{"compound": "orthorhombic WMo3Te8", "space_group": "Pmm2, no. 25", "system": "ε_[001] = -1%, uniaxial", "method": "rev-vdW-DF2", "E_strain [meV/atom]": 0.991, "σ (uniaxial, tension positive) [GPa]": -1.214}